LaRu3Ge2 (P6/mmm) was studied in r²SCAN, where its formation energy equals -0.46 eV per atom.
Tl2CdBr8 (P-3) was studied in rev-vdW-DF2, where its formation energy equals -0.50 eV per atom.